Computed values

Calculations on the aqueous cleavage of the Si-O bond of SiF3-OZr(OH)3 (a cluster model of a silicate of Zr) by H3PO4 (3 further explicit waters, etchant at 1 mol/L, associative path) with ωB97M-V/C-PCM//B3LYP-D4 (remark: this method missed its lab check; includes the metal's uptake of water; the metal may hold too few waters; forms with a further bridge, which can be much lower, were left out) yield a G_rel of the reactant complex (RC) at 25 °C, with the infinitely separated reactants set to zero of -72.4 kJ mol⁻¹, an activation free energy from the separated reactants to the first transition state (Si–O bond formation) at 25 °C of -30.4 kJ mol⁻¹, a Gibbs free energy of the first intermediate (adduct) relative to the separated reactants at 25 °C of -56.8 kJ mol⁻¹, a G_rel of the 2nd TS (2 H transfers, T = 25 °C, zero at isolated reactants) of -19.0 kJ mol⁻¹, a Gibbs free energy of the second intermediate (adduct) relative to the separated reactants at 25 °C of -40.8 kJ mol⁻¹ and a Gibbs free energy change from the separated reactants to the product complex at 25 °C of -10.9 kJ mol⁻¹.
With r²SCAN-D4/SMD//B3LYP-D4, we obtain for aqueous-phase scission of the germanium–silicon bond in Ge(SiH3)2(OH)-SiH3 (a molecular model for SiGe) by the NH2O⁻ ion (3 added explicit waters, c(etchant) = 1 mol/L, along the associative path) (remark: this method missed its lab check) a G_rel of the reactant complex (RC) at 25 °C, with the infinitely separated reactants set to zero of -4.2 kJ mol⁻¹, a first transition-state free energy with respect to infinitely separated reactants (germanium–oxygen bond formation and hydrogen transfer, 25 °C) of 14.2 kJ mol⁻¹, a Gibbs free energy of the first intermediate (adduct) relative to the separated reactants at 25 °C of 10.1 kJ mol⁻¹, a Gibbs free energy of the second intermediate (bond cleaved, new group on the central atom) relative to the separated reactants at 25 °C of 77.8 kJ mol⁻¹, a Gibbs energy ΔG of transition state 3 (hydrogen transfer step) with respect to infinitely separated reactants at 25 °C of 74.8 kJ mol⁻¹ and a Gibbs free energy change from the separated reactants to the product complex at 25 °C of -0.6 kJ mol⁻¹.
With ωB97M-V/SMD//B3LYP-D4, we obtain for the reaction of water with Si(SiH3)3-Br (a cluster model for silicon previously etched with a halogen) that breaks the Si-Br bond in aqueous solution (no extra explicit H2O, [etchant] = 1 M, direct route, no adduct) (remark: this method missed its lab check) a G_rel of the reactant complex (RC) at 25 °C, with the infinitely separated reactants set to zero of 14.9 kJ mol⁻¹ and a Gibbs free energy change from the separated reactants to the product complex at 25 °C of 45.5 kJ mol⁻¹.
With r²SCAN-D4/SMD//B3LYP-D4, we obtain for acid hydrolysis of the Si–O bond in the SiO2 cluster model Si(OH)3-OSi(OSiH3)3 by aqueous H3O⁺ (3 added explicit waters, c(etchant) = 1 mol/L, along the associative path) (remark: this method missed its lab check; probably too high, as the hydronium must stay beside the bond) a G_rel of the reactant complex (RC) at 25 °C, with the infinitely separated reactants set to zero of 26.7 kJ mol⁻¹, a first transition-state free energy with respect to infinitely separated reactants (silicon–oxygen bond formation and hydrogen transfer, 25 °C) of 83.4 kJ mol⁻¹, a ΔGIM relative to the sum of the isolated reactants (adduct intermediate, T = 25 °C) of 83.0 kJ mol⁻¹, a ΔG‡ of the second TS (Si–O scission with H transfer, 25 °C) measured from the separated reactants of 82.8 kJ mol⁻¹ and a Gibbs free energy change from the separated reactants to the product complex at 25 °C of 47.3 kJ mol⁻¹.